According to HISS, ZrRhGa (#62) has a mean density of states in a window of roughly ±0.4 eV centred on EF of 0.283 states/eV per atom and an energy relative to the P-62m phase of 33.78 meV per atom.